Calculated properties

We ran DFT (PBE) on Fe9Si4C2 in I-42m and found that its maximum atom-resolved spin moment is 0.000 μB.
When NaSbMn2O6 in P4mm is calculated with PBE+U, the heat of formation is -1.72 eV per atom.
When NbW$_3$S$_8$ in Pmm2 (under 8 GPa pressure) is calculated with r²SCAN+D3(BJ), the computed bandgap energy is 0.00 eV.
When Li$_4$NiTeO$_6$ in C2 is calculated with r2SCAN meta-GGA, the maximum atom-resolved spin moment is 1.660 μB.
When CoPd in R-3m is calculated with DFT (PBE), the magnetic moment is 1.05 Bohr magnetons per atom. In the lab, CoPd (phase not stated) shows a saturation moment per atom of 1.16 μB.
When GeSiO4 in C2 (-4.5% uniaxial strain along [001], other dimensions held) is calculated with rigid-ion Morse (force field), the energy difference ΔE with respect to the unstrained lattice is 6.043 meV atom⁻¹ and the tension-positive uniaxial stress is -2.593 GPa.
We ran WC on Ba$_2$NiMoSe$_6$ in Fm$\bar{3}$m and found that its density of states within about 0.2 eV of the Fermi energy is 0.822 states/eV per atom and its electron spin polarization in an energy window around E$_F$ is 19.45 %.
When SnGeSi$_{12}$ in R3m (biaxially strained by +1.5% in the (0001) plane, cell otherwise fixed) is calculated with DFT (PBEsol), the energy difference ΔE with respect to the unstrained lattice is 6.009 meV atom⁻¹ and the average in-plane normal stress (+ tensile, − compressive) is 2.929 GPa.